With r2SCAN, we obtain for the (1 1 1) facet of Sr<sub>4</sub>NiFeGe<sub>2</sub>O<sub>12</sub> in P4/mmm a surface energy σ of 1.15 J/m2.